Simulation summary

(10-11)-oriented GdKS2 surface (No. 166), terminated by half a layer of K, with S beneath, from the bulk band edges
functional: r2SCAN+rVV10
valence band maximum below the vacuum level: 4.8 eV

(001)-oriented NbZrO4 surface (No. 12), O-terminated, with NbO2 beneath, from the bulk band edges
functional: r2SCAN
valence band maximum below the vacuum level: 3.1 eV

Sb8Se3S9 (P-1), (01-1) surface, ending in 2 S over Se, from the bulk band edges
functional: HSE06
valence band maximum below the vacuum level: 6.2 eV

(001)-oriented CH5B9Br5Cs surface (No. 129), H-terminated, with C, 4 H, 4 B and 4 B beneath, from the bulk band edges
functional: HSE06
valence band maximum below the vacuum level: 6.7 eV

Ca3N2 (R-3c), (10-11) surface, ending in Ca over N, Ca and N, from the bulk band edges
functional: r2SCAN
valence band maximum below the vacuum level: 3.0 eV

(010)-oriented AuCdCsS2 surface (No. 67), terminated by half a layer of Cs, with S beneath, from the bulk band edges
functional: HSE06
valence band maximum below the vacuum level: 3.1 eV

(311)-oriented IrVGe surface (No. 216), terminated by half a layer of Ir, with Ge beneath, from the bulk band edges
functional: r2SCAN
valence band maximum below the vacuum level: 4.7 eV

(100)-oriented Sr2CoP2O8 surface (No. 14), O-terminated, with Sr beneath, from the bulk band edges
functional: HSE06
valence band maximum below the vacuum level: 6.0 eV